Calculated properties

Ba$_{2}$Sr$_{8}$Mg (110) (space group C2/m), film thickness 12.1 Å
functional: HSE06
computed band gap: 0.0 eV

Ba$_{6}$Os$_{2}$N$_{6}$O (space group R$\bar{3}$)
functional: EV93
computed band gap: 0.0 eV